With HSE, we obtain for Pd2NiGe4 in R-3m (on the lattice of Pd2NiSn4) a calculated Eg of 0.00 eV.
With GGA-PBEsol, we obtain for iron carbide (Fe₂C) in I4/mcm (4 GPa) a magnetic moment per atom of 1.03 Bohr magnetons per atom. In the lab, Fe2C (ε) at ambient pressure shows a saturation moment per atom of 1.15 μB.